{"formula": "3C-CSi", "case": "Mg_Si, charge -2, no free-carrier scattering, 1e20 defects/cm³", "xc": "r2SCAN + T-matrix and Boltzmann transport", "remark": "this method missed its lab check on dopants that give free carriers; may not be converged in the phonon mesh", "LTC at room temperature with the defect modelled solely by its mass difference ΔM [W/m·K]": 496}